First-principles data

rhombohedral Mn$_{2}$Ni$_{3}$ (space group R-3m), -3.6% biaxial strain parallel to (10-10) by SOGGA11 (remark: doubtful) -> electronic DOS in a window of about ±0.2 eV centered on the Fermi energy 1.694 states/eV per atom, largest atomic spin magnetic moment 0.341 Bohr magnetons
monoclinic Cr$_{2}$Fe$_{3}$Co$_{2}$ (space group Cm) by GGA-PBEsol -> electronic DOS in a window of about ±0.2 eV centered on the Fermi energy 1.134 states/eV per atom, spin polarization near the Fermi level -7.05 %, largest atomic spin magnetic moment 1.996 Bohr magnetons
cubic CaLaAuZn (space group F-43m) by r²SCAN -> electronic DOS in a window of about ±0.2 eV centered on the Fermi energy 0.671 states/eV per atom, average band velocity magnitude at E$_{F}$ 4.529 10⁵ m/s
Zr2V2B3 (space group C2/m), +2% biaxial strain in the (010) plane, other dimensions held by AM05 -> electronic DOS in a window of about ±0.2 eV centered on the Fermi energy 0.721 states/eV per atom